Crystal	System	Theory	Remark	Result
ferroelectric orthorhombic HfO₂	interstitial Fe (Feᵢ), chemical potentials referenced to the elemental phases	HSE06	a lower state may be missing; a hybrid suits this metal reservoir poorly; not checked against measurements	energy of defect formation with the Fermi level at the gap centre 3.12 eV; stable charge state q at midgap EF 2 e; charge-state +4 formation energy (EF at the VB maximum) -5.99 eV; charge-state +3 formation energy (EF at the VB maximum) -5.00 eV; charge-state +2 formation energy (EF at the VB maximum) -2.97 eV; charge-state +1 formation energy (EF at the VB maximum) 0.24 eV
α-cristobalite SiO₂ (101) with silanol number αOH = 4.9 nm⁻² (single silanols)	O atom (in C3H9O5Si; bonded to O and C) of the adsorbed product of the step O-SiMe(OMe)2* + O3 → O-Si(OMe)2(OOOMe)* (earlier: SiMe(OMe)3 binds at O-H and loses OMe as MeOH), adsorption density 0.61 nm⁻²	HSE06 ΔSCF on r²SCAN+rVV10 geometries	its lab check passed, but had no case like this; the product may have lower forms; less sure, as electrons probably drifted into a level that the hole pulls down	binding energy Eb of the oxygen 1s level with respect to the vacuum level of the surface without adsorbates (calibrated to one measured line) 540.08 eV; ΔBE(O 1s) vs. the substrate peak 2.13 eV
non-crystalline In–Ga–Zn oxide with [In]:[Ga]:[Zn] = 10:1:1	O atom (neighbours In at 2.08 Å (which has 5 O), In at 2.22 Å (5 O), In at 2.25 Å (5 O), In at 2.36 Å (6 O)), defect-free, melt-quenched sample 5, broadened by 1 eV, energy scale aligned to the experimental peak of ZnO	LAK with a full core hole on r²SCAN geometries	such values missed their lab check; a learned potential made the glass	O K-edge XANES onset energy at σ = 0.25 Mb 531.28 eV; E_centroid (O K-edge XAS, 528–548 eV) 538.04 eV; energy of the 1st of 3 peaks in the oxygen K-edge X-ray absorption spectrum 533.2 eV; photon energy of O K-edge absorption peak 2 of 3 536.8 eV; hν at O K-edge XAS peak 3 of 3 540.2 eV
gaseous 2-C4F8	name: (E)-octafluoro-2-butene	G0W0@ωB97X-D3(BJ)//ωB97X-D3(BJ)	not checked against measurements	negative of the energy of occupied level 17 relative to vacuum, counted from the highest, degenerate levels grouped 27.4 eV; negative of the energy of occupied level 18 relative to vacuum, counted from the highest, degenerate levels grouped 39.0 eV; negative of the energy of occupied level 19 relative to vacuum, counted from the highest, degenerate levels grouped 39.8 eV
pristine AlN(101̄0) surface	reaction ZnEt2 → ZnEt* + Et* (dissociative adsorption), in-plane supercell area 0.93 nm²	ωB97M-V//r²SCAN+rVV10	not checked against measurements	reaction energy ΔE, separated reactants → product -2.89 eV
GaN(0001) covered by 3/4 ML NH₂ + 1/4 ML NH₃ at Ga atop sites	band of the torsion of NH2 bonded to Ga (mixed with the Ga-N stretch of NH2 bonded to Ga; the 2nd highest in wavenumber of 4 such; one mode per cell), 1.0 nm² per periodic cell	r²SCAN+rVV10	the slab has an unscreened polarization field	relative contribution of the named vibration to the band 58 %
interstitial H near the Al₂SiO₅/GaN(0001) interface	2.8 Å into amorphous Al₂SiO₅ from interface 2 (N face, (0001̄), of GaN against Al₂SiO₅), bonded to 1 O at charge +1 and to 1 Al at charge -1, EF at the GaN VBM, vs. H₂ molecules	HSE06	one site in one model; not checked against measurements	E^f (q = 0) 2.36 eV; E^f (q = -1) 3.86 eV
hydroxylated bixbyite In2O3(111), with 3.4 bridging OH per nm²	Al atom (in AlCl2; bonded to 2 Cl, and to 2 O of the surface) of the adsorbed product of the step O-H* + AlCl3 → O-AlCl2* + HCl, coverage 0.56 per nm²	PBEsol ΔSCF on r²SCAN+rVV10 geometries	its lab check passed, but had no case like this; its calibration, in a metal, may not carry over; the product may have lower forms	binding energy Eb of the aluminum 2p3/2 level with respect to the vacuum level of the surface without adsorbates (calibrated to one measured line) 78.54 eV